Computed values

crystal; case; functional; remark; molecular adsorption energy (negative if bound) [eV]
clean Ru(0001) surface; "methoxo(methyl)bis(methylcyclopentadienyl)hafnium adsorbed on a full inhibitor layer of acetylacetone (enol) (bound by Hacac → C5H7O2* + ½ H2; 2.5 per nm²), less one molecule per cell,, supercell area of 1.57 nm²"; r²SCAN+rVV10; not checked against measurements; -1.29
clean Cu(111) surface; "RuO4 adsorbed on a full inhibitor layer of butylphosphonic acid (bound by BuPO3H2 → PC4H10O3* + ½ H2; 5.4 per nm²), supercell area of 1.48 nm²"; r²SCAN+rVV10; "not checked against measurements; the adsorbed precursor is ionized, so this holds only at about one per cell"; -0.69
clean Mo(110) surface; "Mo(C6H6)2 adsorbed on a full inhibitor layer of acetic acid (bound by AcOH → C2H3O* + O* + ½ H2; 3.9 per nm²), less one molecule per cell,, supercell area of 1.54 nm²"; rev-vdW-DF2//r²SCAN+rVV10; "not checked against measurements; a structure isn't fully relaxed"; -0.99
methylated a-SiO2 (SiOCH model) with 2.8 Si-CH3 and 1.4 OH per nm²; TaCl5 adsorbed, supercell area of 1.45 nm²; r²SCAN+rVV10; "not checked against measurements; one patch of a glass that a learned potential made; the slab may have a lower form"; -0.98
clean W(110) surface; "(cyclopentadienyl)tris(dimethylamido)hafnium adsorbed on a full inhibitor layer of acetylacetone (enol) (bound by Hacac → C5H7O2* + ½ H2; 2.7 per nm²), less one molecule per cell,, supercell area of 1.48 nm²"; rev-vdW-DF2//r²SCAN+rVV10; not checked against measurements; -1.84
non-crystalline Si3N4 with 4.3 surface NH2 and 4.3 surface NH per square nanometer; AsH3 adsorbed, supercell area of 1.16 nm²; ωB97M-V//r²SCAN+rVV10; "not checked against measurements; one patch of a glass that a learned potential made; the slab has a lower form"; -0.42
amorphous Al2O3 with 7.2 OH per nm²; "bis(ethylbenzene)molybdenum adsorbed on a full inhibitor layer of acetic acid (bound by AcOH + OH* → C2H3O2* + H2O; 5.4 per nm²), less one molecule per cell,, 1.11 nm² cell"; optB88-vdW//r²SCAN+rVV10; "not checked against measurements; one patch of a glass that a learned potential made; the reference layer relaxed to a lower form; the slab has a lower form"; -0.95
amorphous Ta2O5 with 4.7 OH per nm²; Hf(NO3)4 adsorbed, 1.27 nm² cell; HSE06-D3(BJ)//r²SCAN+rVV10; "not checked against measurements; one patch of a glass that a learned potential made; the slab has a lower form"; -2.49